| formula | symmetry | case | method | remark | result |
|---|---|---|---|---|---|
| H2FePO5 | C2/c | Ni_Fe center, 1 in every 4 substituted | hybrid DFT (HSE06) | not the ground state | a 6.670 Å; lattice constant b 7.752 Å; lattice parameter c 7.364 Å; doped-site bond distance d_avg, averaged over the 6 nearest neighbours 1.982 Å; atomic volume change ΔΩ/Ω0 -1.633 % |
| GaAl2Se3 | C2/m | - | MN12-SX | doubtful: the result may owe much to the strain of another method's geometry | theoretical VBM–CBM gap 2.63 eV |
| CuGaSi2O6 | R3 | Ga_Si⁰ center (site 2 of 2), relative to the pure elements, supercell of 40 atoms | LAK | doubtful: it includes the strain energy of another functional's geometry | defect formation enthalpy ΔHf 1.61 eV |
| WRuO4 | Cmmm | - | DFT (PBEsol) | - | atomic volume 10.7 Å^3/atom |
| Sc3AsS | P21/m | - | DFT (PBEsol) | - | atomic volume 19.7 Å^3/atom |
| L12 CrPt3 | Pm-3m | Zn substituting for Pt, 1 in 24 | DFT (PBEsol) | - | D(E) averaged from about 0.4 eV below to about 0.4 eV above EF 0.978 states/eV per atom; spin polarisation near the Fermi level 65.80 %; total spin magnetic moment of the cell 21.74 μ_B; largest on-site spin moment 2.796 μ_B |
| KRuO3 | R-3m | Fe substituting for Ru, 1 in 8 | hybrid DFT (HSE06) | - | D(E) averaged from about 0.4 eV below to about 0.4 eV above EF 0.070 states/eV per atom; spin polarisation near the Fermi level -70.91 %; total spin magnetic moment of the cell 2 μ_B; largest on-site spin moment 1.777 μ_B |
| NiFe2Se4 | C2/m | (001) slab, 10.4 Å slab | DFT (PBEsol) | - | work function 4.92 eV |
| MgZrN2 | I41/amd | (101) surface, 12.0 Å film | r2SCAN+SOC | - | theoretical minimum direct band gap 1.615 eV |
| AgBF4 | Cmcm | - | DFT (r2SCAN) | - | a 6.968 Å; lattice constant b 6.373 Å; lattice parameter c 7.166 Å |
| WSiC2 | R3m | - | hybrid DFT (HSE06) | - | D(E) averaged from about 0.4 eV below to about 0.4 eV above EF 0.277 states/eV per atom |
| Pd4Ag3 | C2/m | - | EAM (force field) | - | atomic volume 15.5 Å^3/atom |
| Zr3Ga7 | C2/m | (110) slab, 7.7 Å slab | DFT (r2SCAN) | - | work function 4.04 eV |
| CaFeNiSi2 | I-4m2 | Mo_Fe center, 1 in every 5 substituted | PET-OMat-S (machine-learned potential) | - | substitutional energy 0.76 eV |
| Ag3AuIn8 | P422 | - | DFT (PBEsol) | - | formation energy from the elements -0.09 eV per atom |
| Hf4MoPd | P4/mmm | (110) surface, 9.4 Å film | rev-vdW-DF2 | - | D(E) averaged from about 0.2 eV below to about 0.2 eV above EF 1.161 states/eV per atom |
| ordered Nb2BSn0.5Ge0.5 | P-6m2 | Sn_Ge⁰ center, relative to the pure elements, supercell of 32 atoms | hybrid DFT (HSE06) | doubtful: it includes the strain energy of another functional's geometry | defect formation enthalpy ΔHf 0.76 eV |
| RhAg2F8 | C2/m | (100) surface, 9.6 Å film | AM05 | - | D(E) averaged from about 0.2 eV below to about 0.2 eV above EF 0.754 states/eV per atom; spin polarisation near the Fermi level -58.81 %; largest on-site spin moment 0.927 μ_B |
| Fe5Al8 | I-43m | Ru_Fe center (13-fold site), 1 in every 10 substituted | HISS | - | D(E) averaged from about 0.4 eV below to about 0.4 eV above EF 0.249 states/eV per atom; spin polarisation near the Fermi level 6.08 %; total spin magnetic moment of the cell 21.78 μ_B; largest on-site spin moment 2.869 μ_B |
| PdTe2 | P-3m1 | - | optB88-vdW | - | D(E) averaged from about 0.4 eV below to about 0.4 eV above EF 0.491 states/eV per atom |
| MoRu7Co2 | Cm | - | HISS | - | D(E) averaged from about 0.4 eV below to about 0.4 eV above EF 0.718 states/eV per atom |
| NbRhCu4 | F-43m | Fe substituting for Rh, 1 in 4 | DFT (r2SCAN) | - | substitutional energy 1.61 eV |
| Ti2ZrMoSe8 | - | freestanding sheet | hybrid DFT (HSE06) | - | work function 5.71 eV |
| ordered Mg0.5Hg0.5Se | Pna21 | (100) slab, 11.1 Å slab | hybrid DFT (HSE06) | - | E_surf 0.27 J m⁻² |